DFT (r2SCAN) predicts that C5 Ge3 Si8 (Pm, No. 6) has a minimum first-shell coordination distance d_min of Si of 1.851 Å and a maximum first-shell bond length around silicon of 1.960 Å. DFT-PBEsol predicts that Nb1 Si8 Ta1 Ti2 (Cm, No. 8) has a minimum first-shell coordination distance d_min of Si of 2.412 Å and a maximum first-shell bond length around silicon of 2.770 Å. DFT-PBEsol predicts that C2 Ge8 Si1 Sn1 (Cm, No. 8) has a minimum first-shell coordination distance d_min of Si of 1.890 Å and a maximum first-shell bond length around silicon of 1.890 Å. DFT (r2SCAN) predicts that Si2 Tc2 Th1 (I4/mmm, No. 139) ((001) plane strained biaxially by +0.8%) (remark: doubtful: the k-mesh, or the interpolation on it, may be too coarse) has a minimum first-shell coordination distance d_min of Si of 2.423 Å and a maximum first-shell bond length around silicon of 2.598 Å. DFT-PBE predicts that Ge1 Pt8 Si7 (Pm, No. 6) has a minimum first-shell coordination distance d_min of Si of 2.429 Å and a maximum first-shell bond length around silicon of 2.942 Å. DFT (r2SCAN) gives Ge1 Si3 Ti4 (P2/m, No. 10) a minimum first-shell coordination distance d_min of Si of 2.592 Å and a maximum first-shell bond length around silicon of 2.998 Å. DFT-PBEsol gives YScSi2O7 (C2) a minimum first-shell coordination distance d_min of Si of 1.638 Å and a maximum first-shell bond length around silicon of 1.655 Å. DFT-PBE predicts that C4 Ge3 Si7 (Cm, No. 8) has a minimum first-shell coordination distance d_min of Si of 1.904 Å and a maximum first-shell bond length around silicon of 2.029 Å. DFT (LDA) gives YIr2Si2 (I4/mmm) (at 3 GPa) (remark: doubtful) a minimum first-shell coordination distance d_min of Si of 2.360 Å and a maximum first-shell bond length around silicon of 2.365 Å. DFT-PBE gives SiGe (P2/c) a minimum first-shell coordination distance d_min of Si of 2.476 Å and a maximum first-shell bond length around silicon of 2.773 Å. DFT (r2SCAN) predicts that Ge2 Si3 (C2/m, No. 12) has a minimum first-shell coordination distance d_min of Si of 2.354 Å and a maximum first-shell bond length around silicon of 2.405 Å. DFT-PBEsol predicts that Ge1 N2 O1 Si1 (P21, No. 4) has a minimum first-shell coordination distance d_min of Si of 1.635 Å and a maximum first-shell bond length around silicon of 1.738 Å. DFT-PBE gives Ti2IrNiSi2 (P21/m) a minimum first-shell coordination distance d_min of Si of 2.305 Å and a maximum first-shell bond length around silicon of 2.691 Å. DFT-PBEsol gives Ni1 Pd1 Si4 Ti2 (Pm, No. 6) a minimum first-shell coordination distance d_min of Si of 2.271 Å and a maximum first-shell bond length around silicon of 3.039 Å. DFT-PBE gives Hf1 O8 Si1 Ti2 (C2/m, No. 12) a minimum first-shell coordination distance d_min of Si of 1.789 Å and a maximum first-shell bond length around silicon of 1.924 Å. DFT-PBEsol predicts that TiNiGeSi (Pm) has a minimum first-shell coordination distance d_min of Si of 2.328 Å and a maximum first-shell bond length around silicon of 2.892 Å. rev-vdW-DF2 predicts that Pb1 S1 Si2 (Cm, No. 8) has a minimum first-shell coordination distance d_min of Si of 2.183 Å and a maximum first-shell bond length around silicon of 2.869 Å. DFT-PBEsol predicts that Co2 Ge1 Si1 (P21, No. 4) has a minimum first-shell coordination distance d_min of Si of 2.311 Å and a maximum first-shell bond length around silicon of 2.810 Å. DFT-PBEsol predicts that Ni1 Pd1 Pt2 Si4 (Pm, No. 6) has a minimum first-shell coordination distance d_min of Si of 2.335 Å and a maximum first-shell bond length around silicon of 2.707 Å. DFT-PBEsol gives Ge5 Si3 Sn2 (Cm, No. 8) a minimum first-shell coordination distance d_min of Si of 2.409 Å and a maximum first-shell bond length around silicon of 2.597 Å. DFT (r2SCAN) predicts that Si4 Ti1 W1 Zr2 (Pm, No. 6) has a minimum first-shell coordination distance d_min of Si of 2.402 Å and a maximum first-shell bond length around silicon of 2.834 Å. DFT (r2SCAN) predicts that Ge2 Si2 Ti1 V1 (C2, No. 5) has a minimum first-shell coordination distance d_min of Si of 2.510 Å and a maximum first-shell bond length around silicon of 3.255 Å. DFT-PBE gives Li6 Mo1 O8 Si1 (Pm, No. 6) a minimum first-shell coordination distance d_min of Si of 1.653 Å and a maximum first-shell bond length around silicon of 1.668 Å. DFT-PBEsol gives Ni1 Pd1 Si2 (P21, No. 4) a minimum first-shell coordination distance d_min of Si of 2.387 Å and a maximum first-shell bond length around silicon of 3.061 Å. DFT-PBEsol predicts that Ge5Si3 (Cm) has a minimum first-shell coordination distance d_min of Si of 2.357 Å and a maximum first-shell bond length around silicon of 2.418 Å. DFT-PBEsol predicts that Ni4SiGe3 (Pm) has a minimum first-shell coordination distance d_min of Si of 2.262 Å and a maximum first-shell bond length around silicon of 2.429 Å. DFT-PBEsol gives Ge1 O6 Si2 (C2, No. 5) a minimum first-shell coordination distance d_min of Si of 1.623 Å and a maximum first-shell bond length around silicon of 1.631 Å. DFT-PBEsol predicts that Co2 Ni1 Pt1 Si4 (Pm, No. 6) has a minimum first-shell coordination distance d_min of Si of 2.227 Å and a maximum first-shell bond length around silicon of 2.704 Å. DFT-PBEsol gives Pd1 Pt1 Si2 (P21/m, No. 11) a minimum first-shell coordination distance d_min of Si of 2.421 Å and a maximum first-shell bond length around silicon of 2.829 Å. DFT (r2SCAN) predicts that C2 Ge2 Si3 Sn1 (Cm, No. 8) has a minimum first-shell coordination distance d_min of Si of 1.894 Å and a maximum first-shell bond length around silicon of 2.111 Å. DFT-PBE predicts that high-temperature clinoenstatite (magnesium metasilicate) has a minimum first-shell coordination distance d_min of Si of 1.607 Å and a maximum first-shell bond length around silicon of 1.682 Å. DFT-PBE predicts that Si7 Sn1 (Pm, No. 6) has a minimum first-shell coordination distance d_min of Si of 2.325 Å and a maximum first-shell bond length around silicon of 2.593 Å.